First-principles data

Formula  Case  Functional  Remark  RA_doped − RA_clean [fΩ m²]  Areal resistance [fΩ m²]  Mean electron reflection probability [%]  Landauer–Büttiker conductance per unit area [×10¹⁵ S/m²]
Cu impurity at the Σ19 (331)/[11̄0] symmetric tilt boundary of fcc Al  interstitial dopant, areal concentration 5.75×10¹⁸ m⁻²  LAK + Landauer transport  the same calculation in r2SCAN missed its lab check on pure metals' clean boundaries; may not be converged  0.089  0.471  38.8  0.8230